- CsKPaCl6 (#163): r2SCAN+rVV10 energy above hull (E_hull) 53 meV/atom, cohesive energy 4.16 eV atom⁻¹, ρ 3.28 g/cm^3, ΔE_f with SOC -2.333 eV atom⁻¹
- Ta2PdSe4S2 (C2/m): r2SCAN+rVV10 ħω_p 1.79 eV, √⟨v_F²⟩ 4.02 ×10⁵ m/s, product of resistivity and mean free path 72.0 ×10⁻¹⁶ Ω m², smallest intraband plasma frequency 0.29 eV, largest principal value of ω_p 2.99 eV, ρλ along the most favorable axis 27.2 ×10⁻¹⁶ Ω m²
- ScRhGa (#189): r2SCAN (remark: metallic, and in good metals electrons carry most of the heat) bulk-to-shear modulus ratio 5.02, longitudinal wave speed c_L 4.81 km s⁻¹, v_t 1.91 km s⁻¹, Debye-averaged speed of sound 2.16 km s⁻¹, T_D 252 K, minimum lattice contribution to the thermal conductivity 0.73 W/(m K)
- YAuGa (#194): r2SCAN 4p-projected electron count per Ga site in the occupied bands 2.6, band center ε_4p − E_F of occupied Ga states -2.62 eV
- Sc2Ir3In (P-3m1): r2SCAN ħω_p 1.72 eV, √⟨v_F²⟩ 5.05 ×10⁵ m/s, product of resistivity and mean free path 89.7 ×10⁻¹⁶ Ω m², smallest intraband plasma frequency 1.69 eV, largest principal value of ω_p 1.74 eV, ρλ along the most favorable axis 88.7 ×10⁻¹⁶ Ω m²
- TiPTe (#71): r2SCAN resistivity–mean free path product along the worst axis 162 ×10⁻¹⁶ Ω m²
- K2NiF4-type Ca2SiO4 (#139): r2SCAN shifted to the HSE06 gap E_onset (direct absorption, α = 1/μm) 7.03 eV, computed E_onset − E_g 0.90 eV, E_onset (direct absorption, α = 10/μm) 7.45 eV, 589 nm absorption coefficient due to k-conserving transitions 0.00 per μm, ideal solar cell efficiency for a 0.5 μm thick absorber with direct absorption only 0.0 %
- NaLaMgH6 (#143): r2SCAN shifted to the HSE06 gap long-wavelength limit of the optical refractive index n_∞ 2.09, high-frequency dielectric constant 4.36, real part of the complex refractive index at 589 nm 2.18, long-wavelength birefringence 0.032, optical birefringence at 589 nm 0.034, Abbe no. 17
- Ra2SbI (R-3m): r2SCAN+rVV10 energy above hull (E_hull) 0.0 meV/atom, cohesive energy 3.45 eV atom⁻¹, ρ 5.91 g/cm^3, ΔE_f with SOC -1.551 eV atom⁻¹
- Sr2Co2O5 (#8): r2SCAN+U shifted to the HSE06 gap long-wavelength limit of the optical refractive index n_∞ 2.07, high-frequency dielectric constant 4.29, real part of the complex refractive index at 589 nm 2.16, long-wavelength birefringence 0.119, optical birefringence at 589 nm 0.149, Abbe no. 14
- C22H18CuN2O18Yb2 (P-1): r2SCAN+rVV10 2p-projected electron count per N site in the occupied bands 3.4, DOS-weighted average of E − E_VBM over occupied N 2p states -5.21 eV, 1s-projected electron count per H site in the occupied bands 0.6, DOS-weighted average of E − E_VBM over occupied H 1s states -5.80 eV, 5d-projected electron count per Yb site in the occupied bands 1.1, DOS-weighted average of E − E_VBM over occupied Yb 5d states -4.82 eV
- C24H28O11S2 (#5): r2SCAN+rVV10 shifted to the HSE06 gap E_onset (direct absorption, α = 1/μm) 5.24 eV, computed E_onset − E_g 0.11 eV, E_onset (direct absorption, α = 10/μm) 5.37 eV, 589 nm absorption coefficient due to k-conserving transitions 0.00 per μm, ideal solar cell efficiency for a 0.5 μm thick absorber with direct absorption only 0.0 %